According to HSE, Zr on W's site in free-standing monolayer 2H-WTe2 (remark: the spin is unsure; such sites, shapes and spins missed their lab check) has a total spin magnetization for charge state +1 of 3 μB and a total spin magnetization for charge state 0 of 2 μB. At the ωB97M-V//r2SCAN+rVV10 level, the reaction [C2H3O2]* + Ru(C6H6)(chd) → [C2H3O2]Ru(C6H6)* + chd (Ru(C6H6)(chd) = (benzene)(1,3-cyclohexadiene)ruthenium) at a full inhibitor layer of acetic acid (bound by AcOH + OH* → C2H3O2* + H2O; 0.7 per nm²) on methylated amorphous SiO2 with 2.8 Si-CH3/nm² and 1.4 OH/nm² (model of SiOCH) (A = 1.45 nm² per cell) (remark: not checked against measurements; one patch of a glass that a learned potential made; the separated products may be too high; the slab may have a lower form) shows a reaction energy from the separated reactants to the separated products of 3.30 eV.